Computed values

Formula, Symmetry, System, Method, Remark, Result
Si2Cl6* → SiCl2SiCl3* + Cl* on Si-terminated C54-TiSi2(111) with preadsorbed CH3 at 8.8 nm⁻², -, 1.36 nm² cell, RPBE//rev-vdW-DF2, "the surface itself rearranges; may include a further rebuilding of the surface; the barrier may be too low, as DFT didn't follow the whole path", "transition-state level on the energy profile, with the gas-phase reactant as zero 2.77 eV"
wurtzite aluminium nitride, -, "substitutional iron on the aluminum site (FeAl), charge 0, spin 5/2, about C3v symmetry, nucleus: Fe with 4 N at 1.95 to 1.97 Å, part of the defect and with the most spin", HSE06, "transition-metal guests' couplings missed their lab check; the orbital term is left out, and may be large", isotropic component of the ⁵⁷Fe A tensor -15.2 MHz; anisotropic ⁵⁷Fe hyperfine coupling constant b (A∥ = a + 2b) 0.03 MHz
zirconium impurity at the CSL Σ5 (310)[001] symmetric tilt boundary in fcc aluminum, -, one solute atom per 1.01 nm², r²SCAN, only its sign was checked against measurements; may depend on the cell's size, "ΔW_sep per solute atom (Rice-Wang), as-cleaved solute site, negative for embrittlement 1.28 eV; W_sep(segregated) − W_sep(clean), as-cleaved solute position 0.20 J/m2"
V_S–H complex near the a-HfO2/1L-WS2 interface, -, 1.5 Å into the monolayer WS2 from interface 1, HISS, one site in one model; not checked against measurements, energy gain on capture of a free H atom (positive if bound) without change of the charge state -2 2.60 eV
BiSbTe3, P2/m, "Zn on Bi's site, an ordered alloy", HSE06, this method missed its lab check, highest stable charge q 0.00 e; lower limit of the stable charge states -1 e
2H-tungsten(IV) selenide, P6_3/mmc, "hydrogen–oxygen defect pair (H_i–O_Se), 2H polytype, at the measured lattice, charge +1, C3v symmetry, local vibrational mode: the 3rd highest of 4", PBEsol, -, harmonic vibrational frequency 472 1/cm
a-Ga-Zn-O (cation ratio Ga:Zn = 1:2), -, "O atom (neighbours Zn at 1.88 Å (which has 4 O), Zn at 1.89 Å (3 O), Zn at 1.91 Å (4 O); 3.21 Å from the defect) at an O vacancy (charge 0; the missing O was bonded to 1 Ga and 3 Zn; nearest metals Zn at 1.6 Å, Zn at 1.7 Å, Ga at 1.8 Å, Zn at 2.3 Å and Zn at 3.5 Å), 1 eV broadening, energy scale calibrated to ZnO's measured peak", LAK with a full core hole on r2SCAN geometries, not checked against measurements; a learned potential made the glass, "O K-edge σ_abs at peak 1 of 4 1.02 Mb; peak absorption cross section at the oxygen K edge (2nd peak out of 4) 0.76 Mb; O K-edge XAS peak height (absolute cross section, 3rd of 4 peaks) 0.56 Mb; O K-edge XAS intensity at the top of peak 4 of 4 (as a cross section) 0.51 Mb"
cubic gallium monophosphide, -, "silicon–silicon defect pair (SiGa–SiGa), charge 0, Cs symmetry, local vibrational mode: the highest of 6, shared by the defect's Si and Si", r²SCAN, the structure may be metastable in r2SCAN, "harmonic vibrational frequency 512 1/cm; harmonic vibrational frequency (64-site supercell, single k-point) 516 1/cm; harmonic frequency with ³⁰Si replacing ²⁸Si at both Si sites of the defect 502 1/cm"